orthorhombic ordered Zr<sub>0.5</sub>Ti<sub>0.5</sub>Ge (Pmn2<sub>1</sub>) | vdW-DF-C09 | formation energy per atom -0.75 eV per atom
monoclinic PtNi<sub>3</sub>Pb<sub>2</sub>Si<sub>2</sub> (Pm) | SevenNet-l3i5 (machine-learned potential) | formation energy per atom -0.29 eV per atom
hexagonal CaBPF<sub>10</sub> (P-62m) | DFT-PBE | formation energy per atom -3.00 eV per atom
cubic Ti<sub>4</sub>C<sub>3</sub>N (Pm-3m) | PET-MAD-S 1.6 (machine-learned potential) | formation energy per atom -1.31 eV per atom